crystal	case	method	remark	atomic-sphere-projected spin magnetic moment of the copper at 123.64 fs into the trajectory [μB]	atomic-sphere-projected spin magnetic moment of the copper at 149.79 fs into the trajectory [μB]	atomic-sphere-projected spin magnetic moment of the copper at 185.75 fs into the trajectory [μB]
initially bare Cu(111), then modified (added F: 6.1 per nm²)	recoil ejection of Cu from the surface, kick along the outward normal to the Cu atom, which has 9 Cu-Cu and 1 Cu-F bonds to the surface and lies 1.44 Å below the highest atom, 0.66 nm² cell at 0 K, one trajectory after a recoil of 5.739 eV	r²SCAN molecular dynamics	may be off, as the trajectory didn't conserve energy well	0.18	0.16	0.22